When a neutral indium vacancy in InGaO3 (R3c, #161) (40-atom cell, from the pure elements) is calculated with SevenNet-0 (machine-learned potential), the formation energy is 7.99 eV.
We ran r2SCAN+rVV10 on a neutral niobium vacancy (site 4 of 4) in TaNb5C6 (P-6, #174) (36-atom cell, from the pure elements) (remark: doubtful: it includes the strain energy of another functional's geometry) and found that its formation energy is 6.65 eV.
We ran DFT-PBE on a neutral cobalt vacancy in PtCo2Si6 (Immm, #71) (36-atom cell, from the pure elements) and found that its formation energy is 2.81 eV.
We ran DFT-PBE on a neutral O vacancy (site 4 of 4) in NaInW2O8 (P2) (24-atom cell, from the pure elements) (remark: doubtful: it includes the strain energy of another functional's geometry) and found that its formation energy is 4.80 eV.
We ran DFT-r2SCAN on a neutral S vacancy in Co3S4 (I41/amd) (28-atom cell, Co-rich) (remark: doubtful: it includes the strain energy of another functional's geometry) and found that its formation energy is 0.96 eV.
We ran RPBE on a neutral bromine vacancy (3-fold site) in SrBr2 (strontium dibromide) (Pnma, #62) (24-atom cell, Br-rich) (remark: doubtful: it includes the strain energy of another functional's geometry) and found that its formation energy is 4.97 eV.
We ran PET-OMat-S (machine-learned potential) on a neutral Sb vacancy in Li3Sb (Fm-3m) (32-atom cell, Sb-rich) and found that its formation energy is 3.18 eV.
We ran DFT-r2SCAN on a neutral Ga-on-Sb antisite in Ga2PSb (P-4m2) (under +1% of biaxial strain in the (001) plane, 32-atom cell, from the pure elements) (remark: doubtful: it includes the strain energy of another functional's geometry) and found that its formation energy is 1.38 eV.
When a neutral rubidium vacancy in RbW2O6 (Fm-3m, #225) (36-atom cell, from the pure elements) is calculated with PET-MAD-S 1.6 (machine-learned potential), the formation energy is 2.01 eV.
We ran DFT-PBEsol on neutral interstitial tantalum in Ta2O5 (tantalum(V) oxide) (Pbam, #55) (28-atom cell, O-rich) (remark: doubtful) and found that its formation energy is 13.30 eV.
When a neutral yttrium antisite on the scandium site in YSc2Al3N6 (C2/m, #12) (36-atom cell, from the pure elements) is calculated with SevenNet-0 (machine-learned potential), the formation energy is 1.08 eV.
We ran DFT-PBEsol on a neutral gallium antisite on the indium site (site 1 of 2) in In2AlGaO6 (R3, #146) (40-atom cell, from the pure elements) (remark: doubtful: it includes the strain energy of another functional's geometry) and found that its formation energy is -0.47 eV.
We ran DFT-PBE on a neutral O interstitial in ZrSnS2Se2 (Pm) (24-atom cell, from the pure elements) (remark: doubtful: it includes the strain energy of another functional's geometry) and found that its formation energy is -1.74 eV.
When a neutral aluminum antisite on the indium site in InAlO3 (R32, #155) (40-atom cell, from the pure elements) is calculated with DFT-PBE, the formation energy is -3.40 eV.
When a neutral Pb-on-Te antisite (site 4 of 4) in kochkarite (PbBi4Te7) (P-3m1) (36-atom cell, from the pure elements) is calculated with PBE+D3(BJ), the formation energy is 1.95 eV.
When a neutral aluminum vacancy in Zr2AlC MAX phase (P63/mmc, #194) (32-atom cell, from the pure elements) is calculated with DFT (LDA) (remark: doubtful: it includes the strain energy of another functional's geometry), the formation energy is 2.65 eV.
When a neutral ruthenium vacancy in SrRuBi2 (C2/m, #12) (32-atom cell, from the pure elements) is calculated with PET-MAD-S 1.6 (machine-learned potential), the formation energy is -0.45 eV.
We ran rSCAN on a neutral Ga-on-Al antisite in GaAlP2 (R3m) (28-atom cell, from the pure elements) (remark: doubtful: it includes the strain energy of another functional's geometry) and found that its formation energy is 0.17 eV.
When a neutral mercury antisite on the magnesium site in Mg2HgSeTe2 (I-4m2, #119) (under +2.4% of biaxial strain in the (001) plane (on the ordered crystal's own axes), 30-atom cell, from the pure elements) is calculated with DFT-PBEsol, the formation energy is 1.69 eV.
We ran PET-OMAD-S (machine-learned potential) on a neutral calcium antisite on the magnesium site (12-fold site) in C14 CaMg2 (36-atom cell, Mg-rich) and found that its formation energy is 0.83 eV.
When a neutral silicon vacancy (site 2 of 3) in ordered Ge1.5Si1.5N4 (Pm, #6) (42-atom cell, from the pure elements) is calculated with PET-OMat-S+D3(BJ) (machine-learned potential), the formation energy is 11.48 eV.
We ran MACE-MPA-0 (machine-learned potential) on a neutral Mg vacancy (site 2 of 2) in Mg (R-3m) (27-atom cell, from the pure elements) and found that its formation energy is 0.82 eV.
We ran DFT-PBEsol on a neutral phosphorus antisite on the nitrogen site in In2AlNP2 (P3m1, #156) (24-atom cell, from the pure elements) and found that its formation energy is -0.79 eV.
When neutral interstitial sulfur in ordered Cd0.25Zn0.75S (P3m1, #156) (32-atom cell, from the pure elements) is calculated with MACE-MPA-0 (machine-learned potential), the formation energy is 1.65 eV.
We ran r2SCAN+rVV10 on a neutral selenium vacancy (site 1 of 3) in ordered WSe1.5Te0.5 (P3m1, #156) (24-atom cell, from the pure elements) (remark: doubtful: it includes the strain energy of another functional's geometry) and found that its formation energy is 3.62 eV.
We ran DFT-PBEsol on a neutral tantalum vacancy in TaWMo2N4 (P3m1, #156) (32-atom cell, from the pure elements) and found that its formation energy is 0.78 eV.
When neutral interstitial sulfur in ordered Hf0.5Zr0.5S2 (P2/m, #10) (24-atom cell, from the pure elements) is calculated with PBE+D3(BJ), the formation energy is 1.26 eV.
We ran PBE+D3(BJ) on a neutral germanium antisite on the silicon site (site 1 of 2) in Si2CGe (Pmc21, #26) (32-atom cell, from the pure elements) (remark: doubtful: it includes the strain energy of another functional's geometry) and found that its formation energy is 0.60 eV.
We ran PET-MAD-S 1.6 (machine-learned potential) on neutral interstitial carbon in r-TiAl2 (24-atom cell, Al-rich) and found that its formation energy is 0.08 eV.
When neutral interstitial tin in Si6Ge5Sn (P3m1, #156) (36-atom cell, from the pure elements) is calculated with DFT-PBEsol (remark: doubtful: it includes the strain energy of another functional's geometry), the formation energy is 2.21 eV.
We ran PET-MAD-S 1.6 (machine-learned potential) on a neutral scandium vacancy in AuCu3-type ScIn3 (32-atom cell, Sc-rich) and found that its formation energy is 1.63 eV.
We ran PET-MAD-S 1.6 (machine-learned potential) on a neutral sulfur vacancy in zinc blende ZnS (32-atom cell, Zn-rich) and found that its formation energy is 1.94 eV.